First-principles data

Task: estimate the HSE06 result for a Ga–Cl defect pair (Ga$_\text{Al}$–Cl$_\text{O}$) in sapphire (aluminum oxide) (charge 0, spin 1/2, about C1 symmetry, nucleus: Al with 5 O at 1.78 to 2.00 Å and 1 Cl at 2.13 Å, 4.18 Å from the atom with the most spin) (remark: this charge is never the stable one).
Answer: ²⁷Al nuclear quadrupole coupling constant (NQCC) -4.69 MHz, electric field gradient asymmetry parameter 0.81, spin density integrated over the atom's Voronoi cell 0.005 electrons, s contribution to the site's PAW-sphere spin magnetisation 0.001 electrons, spin-up minus spin-down p occupation in the atom's PAW sphere 0.001 electrons and integrated d spin density inside the atomic PAW sphere 0.001 electrons

Q: What does DD-PBE0 on HSE06 geometries give for a N–Ga defect pair (N$_\text{i}$–Ga$_\text{Al}$) in wurtzite aluminum nitride [P6$_3$mc] (charge +2, spin 1/2, about C1 symmetry, nucleus: Al with 5 N at 1.85 to 2.27 Å, 1.94 Å from the atom with the most spin)?
A: The ²⁷Al nuclear quadrupole coupling constant (NQCC) is 17.8 MHz and the spin density integrated over the atom's Voronoi cell is 0.012 electrons.